Li$_\text{i}$ diffusion in hexagonal Ti (titanium) [#194] was studied in PBEsol on r2SCAN geometries (remark: not checked against measurements; a lower path may be missing), where its formation energy of the highest transition state for Li migration, referenced to bulk Li equals 2.94 eV.